formula	space group	system	functional	remark	ω_max(Γ) [1/cm]
Be3ZnSeTe3	#160	-	r²SCAN	without LO-TO splitting	529
ordered Sr0.5Ca0.5Ag	#38	-	GGA-PBEsol	without LO-TO splitting	154
KLuO2	#194	-	r²SCAN	without LO-TO splitting	511
KNa2POS3	#8	under 1 GPa pressure	GGA-PBEsol	without LO-TO splitting	1000